Q: What does r²SCAN+SOC give for Ti$_{\mathrm{Ta}}$ in theta-TaN (#187) (1 in 18) (remark: doubtful: it includes the strain energy of another functional's geometry)?
A: The substitutional energy is -0.56 eV.

Q: What does optB88-vdW give for Nb$_{\mathrm{Hf}}$ in trigonal SnZr$_{2}$HfSe$_{8}$ (#164) (1 in 4) (remark: doubtful: it includes the strain energy of another functional's geometry)?
A: The substitutional energy is 2.11 eV.